DFT results

Compound	Space group	Theory	Result
Ba<sub>3</sub>Al<sub>2</sub>Te<sub>6</sub>	C2/c, no. 15	r2SCAN+rVV10	VB1–VB2 splitting 0.19 eV
SrLa<sub>3</sub>Ru	Cmmm, no. 65	r²SCAN	real part of the dielectric function at 633 nm -1.2; ε<sub>2</sub> at 633 nm 17
Au<sub>5</sub>Zn	C2/m, no. 12	r²SCAN	calculated bandgap energy 0.00 eV
C<sub>4</sub>H<sub>3</sub>N<sub>5</sub>O<sub>3</sub>	P2<sub>1</sub>/c, no. 14	r2SCAN+rVV10	conduction-band effective mass along b 4.8 m_0; electron effective mass in a direction tilted 7 degrees from the a axis 8.0 m_0; conduction-band effective mass at 7° from the normal to the (001) plane 37 m_0
Cs<sub>2</sub>AmF<sub>8</sub>	I4/mmm, no. 139	HSE	calculated minimum vertical gap between the valence and conduction bands 2.52 eV
C<sub>7</sub>H<sub>7</sub>CuINO	P2<sub>1</sub>2<sub>1</sub>2<sub>1</sub>, no. 19	r2SCAN+rVV10	magnitude of C<sub>Q</sub>(Cu) 28.6 MHz; position of the highest-frequency peak in the copper NQR spectrum 14.8 MHz; O-site V<sub>zz</sub> -18.5 ×10²¹ V/m²; O-site field-gradient asymmetry parameter 0.32; magnitude of C<sub>Q</sub>(O) 11.4 MHz; position of the highest-frequency peak in the oxygen NQR spectrum 3.36 MHz
Fr2LiMn3F12	R-3	r2SCAN+U	average electron effective mass 5.80 m_0
CaCoRuB<sub>2</sub>	I-4m2, no. 119	r²SCAN	elastic tensor component C<sub>11</sub> 198 GPa; elastic tensor component C<sub>12</sub> 43.6 GPa; elastic tensor component C<sub>13</sub> 49.5 GPa; elastic tensor component C<sub>33</sub> 133 GPa; elastic tensor component C<sub>44</sub> 28.2 GPa; elastic tensor component C<sub>66</sub> 127 GPa
Cs<sub>2</sub>SbCl<sub>4</sub>F<sub>2</sub>	P-1, no. 2	r2SCAN+rVV10	V/N 27.5 Å³ per atom
AgAl<sub>2</sub>O<sub>2</sub>(AsO<sub>4</sub>)	C2/c, no. 15	r²SCAN	V/N 12.6 Å³ per atom
La<sub>2</sub>AgIn<sub>8</sub>	P4/mmm, no. 123	r²SCAN	imaginary dielectric function ε<sub>2</sub> (interband only) at 3 eV 9.0; imaginary dielectric function ε<sub>2</sub> (interband only) at 5 eV 5.9
SrLu<sub>2</sub>S<sub>4</sub>	Pnma, no. 62	r²SCAN	conduction-band effective mass along b 0.27 m_0; electron effective mass along c 0.64 m_0; effective electron mass in the a direction 1.0 m_0